Relaxed structures from a DFT study of these cases:
- interstitial Ar in Ru2Al3 (I4/mmm)
- a neutral Al vacancy in Ru2Al3 (I4/mmm); the lowest of the inequivalent Al sites
- Ar trapped at a vacancy of Al in Ru2Al3 (I4/mmm); the lowest of the inequivalent Al sites
- a neutral Ru vacancy in Ru2Al3 (I4/mmm)
- Ar trapped at a vacancy of Ru in Ru2Al3 (I4/mmm)
- Ar migration by the interstitial mechanism in Ru2Al3 (I4/mmm)

They can include metastable forms, forms that only their symmetry keeps from distorting, and reference structures, such as a clean host or a free molecule. Many lattices were held, and may come from another functional. Learned potentials proposed many of the starting structures, and made any amorphous part.

A supercell (75 Al, 1 Ar and 50 Ru atoms), relaxed in r2SCAN:
126
Lattice="7.6993 -7.6993 -7.1388 7.6993 7.6993 7.1388 -7.6993 -7.6993 7.1388" pbc="T T T"
Ru 6.153 -9.237 -5.629
Ru 6.156 -6.162 -5.629
Ru 9.239 -6.148 -5.63
Al 7.683 -7.674 -4.389
Al 3.086 -12.311 -2.761
Al 3.086 -9.246 -2.761
Al 6.117 -9.214 -2.818
Al 3.096 -6.184 -2.751
Al 6.15 -6.145 -2.779
Al 9.239 -6.133 -2.798
Al 3.097 -3.079 -2.765
Al 6.163 -3.079 -2.765
Al 9.239 -3.079 -2.781
Al 12.315 -3.079 -2.765
Ru 7.665 -7.678 -1.563
Ru 4.623 -7.695 -1.512
Ru 4.626 -4.621 -1.511
Ru 7.693 -4.611 -1.525
Ru 10.785 -4.612 -1.524
Al 3.088 -9.247 -0.001
Al 6.128 -9.186 -0.001
Al 0.006 -6.162 -0.001
Al 3.074 -6.162 -0.001
Al 6.161 -6.148 -0.001
Al 9.239 -5.986 0
Al 0.006 -3.079 -0.001
Al 3.073 -3.079 -0.001
Al 6.164 -3.079 -0.001
Al 9.239 -3.079 -0.001
Al 12.314 -3.079 -0.001
Al 9.239 -0.173 -0.001
Al 6.161 -0.011 -0.001
Al 12.317 -0.011 -0.001
Ru -1.553 -10.778 1.515
Ru 1.54 -10.778 1.503
Ru -1.544 -7.695 1.51
Ru 1.54 -7.71 1.509
Ru 4.623 -7.695 1.51
Ru -1.547 -4.621 1.509
Ru 1.54 -4.626 1.529
Ru 4.627 -4.621 1.509
Ru 7.693 -4.611 1.523
Ru 10.785 -4.611 1.523
Ru 1.54 -1.533 1.529
Ru 4.626 -1.537 1.509
Ru 7.693 -1.547 1.523
Ru 10.785 -1.547 1.523
Ru 4.623 1.537 1.51
Ru 7.665 -7.678 1.562
Ru 7.664 1.519 1.562
Ru 10.813 1.519 1.562
Al -0.017 -6.184 2.75
Al 3.096 -6.184 2.75
Al 3.096 0.025 2.75
Al -3.038 -12.343 2.817
Al -0.006 -12.311 2.759
Al -3.038 -9.214 2.817
Al -0.006 -9.246 2.759
Al 3.086 -9.246 2.759
Al 6.117 -9.214 2.817
Al 6.15 -6.145 2.777
Al 9.239 -6.133 2.797
Al -0.018 -3.079 2.764
Al 3.097 -3.079 2.764
Al 6.163 -3.079 2.764
Al 9.239 -3.079 2.78
Al 12.315 -3.079 2.764
Al 6.149 -0.014 2.777
Al 9.239 -0.026 2.797
Al 12.329 -0.014 2.777
Al 9.239 2.989 2.858
Al 1.54 -7.725 4.341
Al 1.54 -4.71 4.28
Al -1.582 -4.644 4.321
Al 4.662 -4.644 4.321
Al 4.662 -1.515 4.321
Al 1.54 -1.449 4.28
Al -4.603 -7.674 4.388
Al -1.55 -7.713 4.36
Al 4.629 -7.713 4.36
Al 7.683 -7.674 4.388
Al 7.693 -4.612 4.378
Al 7.693 -1.547 4.378
Al 7.683 1.515 4.388
Al 4.629 1.554 4.36
Al 7.682 4.62 4.373
Ru -0.056 -3.079 5.426
Ru 3.135 -3.079 5.426
Ru -3.073 -9.237 5.628
Ru -0.006 -9.246 5.614
Ru 3.086 -9.246 5.614
Ru 6.152 -9.237 5.628
Ru -3.076 -6.162 5.627
Ru -0.035 -6.18 5.575
Ru 3.114 -6.18 5.576
Ru 6.156 -6.162 5.627
Ru 9.239 -6.148 5.629
Ru -3.066 -3.079 5.622
Ru 6.146 -3.079 5.623
Ru 9.239 -3.079 5.634
Ru 3.114 0.021 5.576
Ru 6.156 0.004 5.627
Ru 9.239 -0.011 5.628
Ru 6.152 3.078 5.628
Ru 9.239 3.073 5.609
Al -7.693 -7.696 7.138
Al -4.626 -7.696 7.138
Al 1.539 -5.332 7.138
Al -1.571 -4.672 7.138
Al 4.65 -4.672 7.138
Al -4.611 -4.611 7.138
Al 7.691 -4.611 7.138
Ar 1.54 -3.081 7.139
Al 4.65 -1.487 7.138
Al 7.691 -1.547 7.138
Al 1.54 -0.828 7.138
Al 4.617 1.551 7.138
Ru -3.067 -3.079 8.654
Ru 3.114 0.021 8.701
Ru -0.055 -3.079 8.851
Ru 3.135 -3.079 8.85
Al -4.614 -4.612 9.898
Al 4.629 1.554 9.916
Al -1.582 -4.644 9.956
Al 1.54 -1.449 9.997
Ru 1.54 -1.533 12.748

A supercell (75 Al, 1 Ar and 50 Ru atoms), relaxed in r2SCAN:
126
Lattice="7.6993 -7.6993 -7.1388 7.6993 7.6993 7.1388 -7.6993 -7.6993 7.1388" pbc="T T T"
Ru 6.16 -6.143 -5.608
Ru 9.232 -6.147 -5.608
Al 7.694 -7.699 -4.355
Al 3.098 -12.296 -2.764
Al 3.091 -9.239 -2.775
Al 3.098 -6.181 -2.764
Al 6.17 -6.166 -2.766
Al 9.221 -6.168 -2.766
Al 3.141 -3.146 -2.796
Al 6.172 -3.085 -2.765
Al 9.218 -3.086 -2.767
Ru 4.623 -10.773 -1.513
Ru 4.623 -7.704 -1.513
Ru 4.637 -4.642 -1.51
Ru 7.696 -4.624 -1.5
Ru 1.971 -1.54 -1.345
Ru 13.369 -1.54 -1.317
Al -0.002 -12.312 0.001
Al 3.07 -12.313 -0.002
Al 3.062 -9.239 -0.012
Al 6.156 -9.239 -0.005
Al -0.002 -6.166 0.001
Al 3.07 -6.165 -0.002
Al 6.167 -6.164 -0.003
Al 9.225 -6.166 -0.003
Al 6.163 -3.079 -0.002
Al 9.227 -3.079 -0.003
Al 0.001 -15.287 0.08
Al 0.001 -3.19 0.08
Al 3.147 -3.181 0.055
Ru -1.535 -10.777 1.508
Ru 1.529 -10.778 1.508
Ru 4.576 -10.789 1.486
Ru -1.535 -7.7 1.508
Ru 1.529 -7.7 1.508
Ru 4.576 -7.689 1.486
Ru -1.539 -4.636 1.531
Ru 1.533 -4.631 1.531
Ru 4.598 -4.602 1.504
Ru 7.696 -4.618 1.532
Ru 10.791 -4.605 1.507
Ru -1.515 -1.539 1.489
Ru 1.509 -1.539 1.497
Ru 4.605 -1.539 1.519
Ru 7.695 -1.539 1.51
Ru 10.792 -1.54 1.514
Ru 4.598 1.524 1.503
Ru 7.696 1.539 1.532
Ru 10.791 1.527 1.507
Ru 7.697 -7.696 1.614
Al 6.033 -9.239 2.683
Al 6.032 -6.086 2.7
Al -0.003 -12.31 2.779
Al 3.046 -12.336 2.768
Al -0.003 -9.239 2.765
Al 3.044 -9.239 2.768
Al -0.003 -6.168 2.779
Al 3.046 -6.142 2.768
Al -0.006 -3.079 2.784
Al 3.053 -3.066 2.783
Al 6.144 -3.068 2.768
Al 9.249 -3.065 2.767
Al 3.053 -0.013 2.783
Al 6.144 -0.011 2.768
Al 9.249 -0.014 2.767
Al 12.342 -0.013 2.785
Al 7.702 -7.167 4.11
Al 7.703 4.089 4.111
Al -4.559 -7.633 4.343
Al 4.551 -7.624 4.334
Al 4.551 4.545 4.334
Al -1.528 -7.694 4.373
Al 1.519 -7.692 4.372
Al -1.529 -4.612 4.373
Al 1.521 -4.61 4.373
Al 4.594 -4.598 4.375
Al 7.697 -4.558 4.356
Al -1.533 -1.539 4.384
Al 1.527 -1.539 4.384
Al 4.602 -1.539 4.364
Al 7.695 -1.539 4.363
Al 4.594 1.519 4.375
Al 7.697 1.48 4.356
Ru -3.033 -9.239 5.613
Ru -0.004 -9.239 5.635
Ru 3.025 -9.239 5.606
Ru -0.003 -6.154 5.638
Ru 6.133 -6.161 5.642
Ru -3.062 -6.136 5.629
Ru 3.054 -6.134 5.628
Ru 3.069 -3.073 5.627
Ru 6.15 -3.074 5.618
Ru 9.241 -3.072 5.618
Ru 3.07 -0.005 5.627
Ru 6.15 -0.005 5.618
Ru 9.242 -0.007 5.618
Ru 3.054 3.054 5.628
Ru 6.133 3.082 5.642
Ru 9.258 3.08 5.642
Ru -0.003 -3.075 5.656
Ru -0.004 -0.004 5.656
Al -1.536 -7.699 7.136
Al 1.528 -7.699 7.136
Al -1.532 -4.614 7.136
Al 1.525 -4.613 7.136
Al 4.621 -4.611 7.138
Al 1.537 -1.539 7.137
Al 4.631 -1.54 7.128
Al 7.696 -1.54 7.136
Al 4.621 1.532 7.138
Al -4.552 -7.598 7.193
Al 4.54 -7.571 7.204
Al 4.54 4.492 7.204
Ru 3.115 -3.087 8.625
Ru 3.115 0.009 8.625
Ru -0.002 -3.081 8.753
Al -1.666 -4.692 9.839
Al 1.663 -4.691 9.839
Al 1.659 -1.539 9.838
Al 1.664 1.612 9.838
Al 4.644 -4.632 9.91
Al 4.647 -1.539 9.907
Al 4.644 1.553 9.91
Al 4.643 4.633 9.924
Ar -0.037 -1.538 12.084
Ru 1.559 1.54 12.78

A supercell (75 Al, 1 Ar and 50 Ru atoms), relaxed in r2SCAN:
126
Lattice="7.6993 -7.6993 -7.1388 7.6993 7.6993 7.1388 -7.6993 -7.6993 7.1388" pbc="T T T"
Ru 6.159 -6.171 -5.645
Al 3.064 -9.235 -2.773
Al 3.092 -6.173 -2.785
Al 6.159 -6.152 -2.778
Al 12.09 -3.295 -2.818
Al 3.081 -3.083 -2.774
Al 6.16 -3.079 -2.77
Al 9.239 -3.083 -2.776
Ru 4.612 -7.694 -1.54
Ru 1.589 -4.672 -1.468
Ru 4.62 -4.617 -1.522
Ru 7.7 -4.617 -1.522
Ru 13.827 -1.375 -0.682
Al 0.004 -12.304 0.005
Al 0.001 -9.24 0
Al 3.062 -9.239 -0.017
Al -0.003 -6.173 0.016
Al 3.083 -6.161 -0.014
Al 6.161 -6.142 -0.02
Al 0.116 -3.197 0.03
Al 3.093 -3.079 0.009
Al 6.161 -3.082 -0.002
Al 9.228 -3.08 0.006
Al 3.097 0 0.008
Al 6.161 -0.002 -0.003
Al 9.222 0.003 0.006
Ru -1.539 -10.782 1.514
Ru 1.54 -10.776 1.521
Ru -1.539 -7.707 1.513
Ru 1.54 -7.705 1.52
Ru 4.571 -7.648 1.465
Ru -1.538 -4.621 1.523
Ru 1.545 -4.622 1.519
Ru 4.626 -4.619 1.52
Ru 7.697 -4.619 1.52
Ru 1.549 -1.539 1.506
Ru 4.626 -1.54 1.511
Ru 7.698 -1.54 1.511
Ru 10.777 -1.537 1.497
Ru 1.546 1.545 1.53
Ru 4.625 1.536 1.518
Ru 7.695 1.536 1.518
Ru 10.771 1.548 1.534
Ru -1.526 -1.61 1.652
Al 6.158 -9.219 2.151
Al 3.032 -6.111 2.738
Al -0.008 -12.32 2.772
Al 0 -9.242 2.771
Al 3.107 -9.234 2.769
Al -0.004 -6.166 2.774
Al 6.16 -6.184 2.77
Al 0.049 -3.111 2.816
Al 3.086 -3.073 2.772
Al 6.161 -3.077 2.768
Al 9.238 -3.072 2.771
Al 12.279 -3.101 2.812
Al 0.006 0.002 2.802
Al 3.088 -0.007 2.774
Al 6.161 -0.003 2.772
Al 9.235 -0.008 2.774
Al 12.318 -0.004 2.799
Al 7.87 -7.51 4.35
Al -1.537 -1.554 4.312
Al 7.933 4.397 4.319
Al -4.617 -7.701 4.363
Al -1.539 -7.704 4.369
Al 1.539 -7.702 4.361
Al 4.453 -7.517 4.354
Al -4.611 -4.611 4.356
Al -1.54 -4.633 4.362
Al 1.534 -4.612 4.358
Al 4.622 -4.614 4.36
Al 7.7 -4.615 4.36
Al 1.56 -1.535 4.365
Al 4.624 -1.54 4.37
Al 7.698 -1.54 4.37
Al 1.53 1.526 4.354
Al 4.619 1.538 4.367
Al 7.702 1.538 4.367
Ru -3.087 -9.242 5.619
Ru 0.008 -9.243 5.619
Ru 3.129 -9.231 5.62
Ru -3.079 -6.165 5.619
Ru 0 -6.165 5.619
Ru 6.159 -6.19 5.615
Ru 3.024 -6.104 5.644
Ru -3.092 -3.093 5.601
Ru 0.015 -3.093 5.601
Ru 3.086 -3.079 5.621
Ru 6.161 -3.084 5.62
Ru 9.236 -3.079 5.62
Ru 0.011 0.006 5.599
Ru 3.088 0.001 5.622
Ru 6.161 0.008 5.621
Ru 9.234 0.001 5.621
Ru 6.159 3.126 5.634
Ru 3.031 3.026 5.668
Al -1.538 -1.545 6.897
Al -4.621 -4.622 7.124
Al -1.539 -4.64 7.118
Al 1.543 -4.622 7.124
Al 4.616 -4.603 7.144
Al 1.56 -1.54 7.121
Al 4.621 -1.541 7.139
Al 1.539 1.539 7.125
Al -7.515 -7.531 7.173
Al 4.423 -7.511 7.172
Al 4.625 1.527 7.155
Al 4.498 4.489 7.169
Ru -3.128 -3.132 8.604
Ru 0.049 -3.131 8.604
Ru 0.051 0.051 8.603
Ru 3.081 -3.076 8.661
Ru 3.082 -0.005 8.659
Ru 3.077 3.077 8.661
Al -4.674 -4.679 9.86
Al 1.595 -4.677 9.86
Al -1.539 -4.603 9.9
Al 4.629 -4.62 9.912
Al 1.514 -1.534 9.907
Al 4.622 -1.543 9.911
Al 4.626 1.533 9.913
Al 1.591 1.589 9.876
Ar -1.523 -1.685 11.384
Ru 1.49 -1.532 12.763
Ru 1.595 1.592 12.787

A supercell (75 Al, 1 Ar and 50 Ru atoms), relaxed in r2SCAN:
126
Lattice="7.6993 -7.6993 -7.1388 7.6993 7.6993 7.1388 -7.6993 -7.6993 7.1388" pbc="T T T"
Ru 6.175 -6.172 -5.62
Ru 9.231 -6.165 -5.616
Al 3.076 -12.319 -2.782
Al 3.103 -9.274 -2.758
Al 6.176 -6.182 -2.766
Al 6.176 -3.058 -2.766
Al 9.229 -3.072 -2.77
Al 3.183 -6.311 -2.692
Al 12.255 -3.045 -2.741
Al 3.182 -2.929 -2.692
Ru 4.612 -10.784 -1.532
Ru 4.644 -7.727 -1.491
Ru 4.626 -4.62 -1.536
Ru 7.696 -4.62 -1.515
Ru 10.763 -4.62 -1.51
Al 0.001 -15.395 -0.001
Al 0.002 -12.319 0.003
Al 3.065 -12.319 0.001
Al 0.001 -9.243 -0.001
Al 3.064 -9.246 0.002
Al 6.04 -9.178 -0.042
Al 3.063 -6.141 -0.004
Al 6.161 -6.149 0.005
Al 9.234 -6.149 0.005
Al 3.063 -3.099 -0.004
Al 6.161 -3.091 0.005
Al 9.234 -3.091 0.004
Al 6.036 -0.062 -0.044
Al 9.325 -0.044 -0.036
Al 12.337 -0.016 -0.008
Ru -1.524 -10.767 1.518
Ru 1.532 -10.774 1.522
Ru 4.599 -10.758 1.513
Ru -1.529 -7.689 1.497
Ru 1.53 -7.691 1.501
Ru 4.577 -7.668 1.501
Ru 7.697 -7.649 1.525
Ru -1.528 -4.62 1.473
Ru 1.527 -4.62 1.483
Ru 4.618 -4.62 1.501
Ru 7.697 -4.62 1.518
Ru -1.529 -1.551 1.497
Ru 4.576 -1.572 1.501
Ru 7.698 -1.591 1.525
Ru 10.803 -1.567 1.502
Ru 1.53 -1.548 1.501
Ru 7.564 1.015 1.532
Ru 4.598 1.519 1.513
Ru 10.82 1.495 1.505
Al -0.005 -6.157 2.732
Al -0.005 -3.082 2.732
Al -2.999 -12.319 2.784
Al 0 -12.319 2.776
Al 3.055 -12.319 2.774
Al 0.003 -9.222 2.77
Al 3.052 -9.217 2.774
Al 6.151 -6.152 2.765
Al 3.064 -6.144 2.765
Al 9.249 -6.143 2.771
Al 3.064 -3.096 2.765
Al 6.151 -3.088 2.765
Al 9.25 -3.097 2.772
Al 9.345 -0.085 2.825
Al 0.003 -0.018 2.77
Al 3.052 -0.023 2.774
Al 12.359 -0.044 2.762
Al 5.994 -9.119 2.868
Al 5.991 -0.121 2.87
Al 5.92 3.08 2.87
Al 9.82 3.081 3.108
Al 1.509 -4.62 4.329
Al 4.642 -4.62 4.346
Al 7.681 1.456 4.313
Al -4.597 -7.666 4.38
Al -1.514 -7.671 4.369
Al 1.517 -7.681 4.364
Al 4.59 -7.667 4.383
Al 7.702 -7.676 4.368
Al -1.511 -4.62 4.377
Al 7.698 -4.62 4.367
Al -1.514 -1.569 4.37
Al 1.517 -1.558 4.364
Al 4.589 -1.574 4.384
Al 7.702 -1.564 4.368
Al 1.53 1.532 4.369
Al 4.556 1.505 4.398
Ru 6.172 3.079 5.529
Ru 9.245 3.079 5.51
Ru -3.056 -9.212 5.648
Ru 0.001 -9.225 5.633
Ru 3.066 -9.233 5.628
Ru 6.144 -9.22 5.616
Ru -3.088 -6.155 5.606
Ru 3.108 -6.173 5.585
Ru 6.165 -6.157 5.627
Ru 9.239 -6.152 5.627
Ru 3.108 -3.067 5.584
Ru 6.165 -3.083 5.627
Ru 9.239 -3.087 5.627
Ru 0.001 -0.015 5.633
Ru 3.066 -0.007 5.628
Ru 6.144 -0.02 5.616
Ru 9.237 -0.026 5.626
Ru 0.006 -6.145 5.707
Ru 0.007 -3.095 5.706
Al 1.843 -4.619 6.905
Al -4.636 -7.693 7.14
Al -1.704 -4.619 7.077
Al 4.662 -4.62 7.135
Al 1.624 -1.497 7.105
Al 4.638 -1.525 7.131
Al 7.697 1.54 7.096
Al 4.634 1.556 7.125
Al 4.634 4.603 7.125
Al 7.697 4.618 7.096
Ru 3.12 -3.036 8.643
Ru 3.103 0.026 8.641
Ru 3.09 3.079 8.648
Ru -0.132 -2.565 8.673
Ar 0.498 -4.625 8.783
Al 4.66 -1.497 9.901
Al 4.64 1.557 9.904
Al 4.64 4.602 9.904
Al 1.644 -1.456 9.962
Al -0.017 -2.997 11.451
Ru 1.538 -1.515 12.765

A supercell (74 Al, 1 Ar and 50 Ru atoms), relaxed in r2SCAN:
125
Lattice="7.6993 -7.6993 -7.1388 7.6993 7.6993 7.1388 -7.6993 -7.6993 7.1388" pbc="T T T"
Ru 6.186 -6.185 -5.659
Al 3.081 -9.239 -2.783
Al 3.081 -6.219 -2.778
Al 6.18 -6.178 -2.755
Al 6.22 -3.079 -2.778
Al 9.24 -3.079 -2.783
Ru 4.617 -10.779 -1.519
Ru 4.626 -7.712 -1.517
Ru 4.633 -4.632 -1.506
Ru 7.713 -4.624 -1.517
Ru 10.78 -4.615 -1.519
Al 0.003 -12.309 -0.002
Al 0.003 -9.248 -0.002
Al 3.081 -9.24 -0.002
Al 3.081 -6.178 0.009
Al 0.023 -6.136 -0.013
Al 6.138 -6.136 -0.013
Al 6.179 -3.079 0.009
Al 9.242 -3.079 -0.003
Al 0.024 -0.022 -0.013
Al 6.138 -0.022 -0.013
Al 9.25 -0.002 -0.002
Al 12.31 -0.002 -0.002
Al 3.081 -3.079 0.069
Ru -1.549 -10.779 1.538
Ru 1.54 -10.779 1.52
Ru -1.513 -7.673 1.48
Ru 1.542 -7.695 1.503
Ru 4.62 -7.694 1.503
Ru 7.674 -7.673 1.48
Ru -1.534 -4.618 1.503
Ru 1.542 -4.618 1.524
Ru 4.619 -4.618 1.524
Ru 7.696 -4.618 1.502
Ru -1.534 -1.54 1.503
Ru 1.542 -1.54 1.524
Ru 4.62 -1.54 1.524
Ru 7.696 -1.54 1.502
Ru 10.78 -1.539 1.52
Ru 1.542 1.536 1.503
Ru 4.62 1.536 1.502
Ru 7.674 1.514 1.48
Ru 10.78 1.55 1.538
Al 0.013 -12.34 2.766
Al 0.013 -9.217 2.766
Al 3.081 -9.23 2.769
Al 6.148 -9.217 2.766
Al 0.008 -6.153 2.772
Al 3.081 -6.161 2.773
Al 6.154 -6.152 2.772
Al 9.218 -6.147 2.766
Al 0 -3.079 2.773
Al 3.081 -3.079 2.793
Al 6.162 -3.079 2.773
Al 9.231 -3.079 2.768
Al 0.008 -0.006 2.772
Al 3.081 0.002 2.773
Al 6.154 -0.006 2.772
Al 9.218 -0.012 2.766
Al 12.342 -0.012 2.766
Al -1.52 -7.68 4.383
Al 1.547 -7.692 4.368
Al 4.614 -7.692 4.368
Al 7.681 -7.68 4.383
Al -4.619 -7.639 4.361
Al -4.619 -4.619 4.356
Al -1.532 -4.613 4.368
Al 1.546 -4.614 4.37
Al 4.616 -4.614 4.37
Al 7.693 -4.612 4.368
Al -1.532 -1.546 4.368
Al 1.546 -1.544 4.37
Al 4.616 -1.544 4.37
Al 7.693 -1.546 4.368
Al 1.547 1.533 4.368
Al 4.614 1.533 4.368
Al 7.681 1.521 4.383
Al 4.62 4.62 4.356
Al 7.64 4.62 4.361
Ru -3.067 -9.226 5.633
Ru 0.014 -9.234 5.621
Ru 3.081 -9.242 5.62
Ru 6.147 -9.234 5.622
Ru 0.004 -6.156 5.627
Ru 3.081 -6.161 5.637
Ru 6.157 -6.155 5.627
Ru -3.074 -6.146 5.622
Ru 9.235 -6.146 5.622
Ru -0.001 -3.079 5.637
Ru 3.081 -3.079 5.644
Ru 6.163 -3.079 5.637
Ru 9.244 -3.079 5.62
Ru 0.005 -0.003 5.627
Ru 3.081 0.003 5.636
Ru 6.157 -0.003 5.627
Ru 9.235 -0.013 5.622
Ru 6.147 3.075 5.622
Ru 9.227 3.067 5.633
Al -4.619 -7.68 7.148
Al -4.619 -4.618 7.136
Al -1.541 -4.61 7.137
Al 1.538 -4.621 7.134
Al 4.623 -4.621 7.134
Al -1.541 -1.549 7.137
Al 1.539 -1.537 7.134
Al 4.623 -1.537 7.134
Al 1.55 1.542 7.137
Al 4.611 1.542 7.137
Al 4.619 4.62 7.136
Al 7.681 4.62 7.148
Ru 3.08 -3.079 8.624
Ru -3.078 -3.079 8.659
Ru 0.011 -3.079 8.677
Ru 3.081 -0.009 8.676
Ru 3.081 3.079 8.659
Al 1.457 -4.703 9.872
Al 4.704 -4.703 9.872
Al -4.619 -4.628 9.907
Al -1.551 -4.641 9.905
Al 1.457 -1.456 9.872
Al 4.704 -1.456 9.872
Al 4.642 1.553 9.905
Al 4.629 4.62 9.908
Ar 3.08 -3.078 11.341
Ru 1.528 -1.527 12.772

A supercell (75 Al, 1 Ar and 49 Ru atoms), relaxed in r2SCAN:
125
Lattice="7.6993 -7.6993 -7.1388 7.6993 7.6993 7.1388 -7.6993 -7.6993 7.1388" pbc="T T T"
Ar 6.154 -6.159 -5.205
Al 3.015 -9.304 -2.751
Al 3.067 -6.159 -2.818
Al 6.16 -3.067 -2.819
Al 3.014 -3.013 -2.749
Al 9.305 -3.014 -2.75
Al 6.16 -6.159 -2.54
Ru 4.602 -7.717 -1.565
Ru 4.602 -4.601 -1.566
Ru 7.718 -4.601 -1.565
Al 0.106 -12.214 -0.057
Al 0.106 -0.105 -0.057
Al 12.212 -0.107 -0.057
Al 3.094 -12.299 -0.023
Al 3.089 -9.23 -0.018
Al 3.077 -6.159 -0.03
Al 6.16 -6.159 0.036
Al 3.089 -3.088 -0.017
Al 6.16 -3.077 -0.031
Al 9.23 -3.088 -0.017
Al 12.3 -3.094 -0.022
Ru -1.54 -10.764 1.517
Ru 1.576 -10.742 1.469
Ru -1.539 -7.692 1.498
Ru 1.547 -7.691 1.495
Ru 4.626 -7.692 1.487
Ru 7.693 -7.692 1.487
Ru -1.539 -4.628 1.498
Ru 1.547 -4.627 1.496
Ru 4.626 -4.625 1.487
Ru 7.693 -4.626 1.486
Ru -1.54 -1.556 1.517
Ru 1.577 -1.576 1.47
Ru 10.743 -1.576 1.47
Ru 4.628 -1.546 1.495
Ru 7.692 -1.546 1.495
Ru 1.555 1.541 1.517
Ru 4.628 1.541 1.498
Ru 7.692 1.541 1.498
Ru 10.763 1.541 1.517
Al 6.16 -9.229 2.749
Al 3.089 -6.159 2.749
Al 6.16 -6.159 2.743
Al 9.23 -6.159 2.749
Al 6.16 -3.088 2.749
Al 0.19 -12.131 2.842
Al 0.019 -9.217 2.762
Al 3.103 -9.215 2.754
Al 0.006 -6.159 2.752
Al 0.019 -3.101 2.762
Al 3.104 -3.103 2.754
Al 9.215 -3.103 2.754
Al 0.187 -0.188 2.841
Al 12.132 -0.188 2.842
Al 3.102 -0.018 2.761
Al 6.16 -0.004 2.752
Al 9.217 -0.018 2.762
Al -1.539 -7.69 4.35
Al -1.539 -4.628 4.35
Al -1.54 -1.552 4.321
Al 1.553 1.54 4.321
Al 4.629 1.541 4.35
Al 7.69 1.54 4.35
Al -4.628 -7.685 4.354
Al 1.549 -7.685 4.354
Al 4.629 -7.689 4.363
Al 7.69 -7.689 4.363
Al -4.628 -4.633 4.354
Al 1.549 -4.633 4.354
Al 4.63 -4.629 4.363
Al 7.69 -4.629 4.363
Al 1.606 -1.604 4.388
Al 4.634 -1.548 4.354
Al 7.685 -1.549 4.354
Al 4.634 4.629 4.354
Al 7.686 4.63 4.354
Ru -3.077 -9.235 5.596
Ru -0.002 -9.236 5.596
Ru 3.083 -9.235 5.601
Ru 6.16 -9.229 5.645
Ru -3.081 -6.159 5.617
Ru 0.002 -6.159 5.617
Ru 3.09 -6.159 5.644
Ru 9.229 -6.159 5.645
Ru -3.077 -3.082 5.596
Ru -0.002 -3.082 5.596
Ru 3.083 -3.082 5.601
Ru 6.16 -3.09 5.645
Ru 9.236 -3.083 5.601
Ru 0.019 -0.018 5.574
Ru 3.083 0.003 5.596
Ru 6.16 -0.001 5.618
Ru 9.236 0.002 5.596
Ru 3.083 3.078 5.596
Ru 6.16 3.082 5.617
Ru 9.236 3.078 5.596
Ru 6.16 -6.159 5.695
Al -4.604 -7.718 7.116
Al -1.539 -7.708 7.119
Al 1.525 -7.718 7.117
Al -1.54 -4.609 7.119
Al 1.526 -4.6 7.116
Al 4.513 -4.512 7.081
Al -1.54 -1.542 7.108
Al 1.531 -1.53 7.121
Al 4.601 -1.525 7.116
Al 7.719 -1.525 7.116
Al 1.543 1.54 7.108
Al 4.61 1.54 7.119
Al 7.709 1.54 7.119
Al 7.719 4.606 7.117
Ru -3.072 -3.072 8.634
Ru -0.007 -3.072 8.634
Ru 3.044 -3.043 8.608
Ru 3.073 0.008 8.634
Ru 3.073 3.072 8.634
Al -4.597 -4.6 9.9
Al -1.539 -4.613 9.891
Al 1.518 -4.6 9.901
Al 1.516 -1.515 9.893
Al 4.601 -1.518 9.9
Al 4.615 1.54 9.891
Al 4.601 4.598 9.9
Al 4.431 -4.432 9.981
Ru 1.536 -1.535 12.74
